Calculated properties

- clean anatase TiO<sub>2</sub>(101), surface O atom (bonded to 2 Ti, and to Hf of the adsorbate; 0.1 Å above the adsorbate-free surface's top heavy atom; one of 2 alike) beside intact adsorbed HfI4, areal coverage of 0.86 per square nanometer: r2SCAN+rVV10 shortest O–Ti bond length 1.94 Å, longest O–Ti bond 2.03 Å, O(surface)-Hf(adsorbate) bond distance 2.07 Å